Calculated properties

Compound, Space group, Case, expt., Theory, Result
Ru5V3, Pbam, -, -, GGA-PBEsol, density of states within about 0.4 eV of the Fermi energy 0.603 states/eV per atom
Al2Cu2Hg4Se7Te, Pm, -, -, PET-OMat-S (machine-learned potential), E_f -0.4 eV/atom
Mo2Ta2W3, C2/m, "hafnium dopant on a tantalum site, substituted fraction x = 1/8", -, GGA-PBEsol, density of states within about 0.4 eV of the Fermi energy 0.585 states/eV per atom
Ga-III(101) slab, I4/mmm, 9.5 Å thin film, Ga (Cmce): mean surface energy 0.77 J/m² (293 K), OFR2, surface energy 0.4 J/m2